| Crystal | Symmetry | System | Functional | Result |
|---|---|---|---|---|
| As2CaNi2Y | P-3m1, trigonal | neutral Ca vacancy defect (Vac_Ca), 24-atom cell, from the pure elements | PBEsol | formation energy E_f 3.8 eV |
| Fe3PdPt2(101) | P4/mmm, tetragonal | 10.4 Å film | MS-PBEl | E_vac − EF 4.4 eV |